DFT results

Within r2SCAN shifted to the HSE06 gap, SrPdO<sub>2</sub> in Cmcm is found to have an a-axis refractive index at 589 nm of 2.24, a b-axis refractive index at 589 nm of 2.06 and a refractive index along the c axis at 589 nm of 2.44.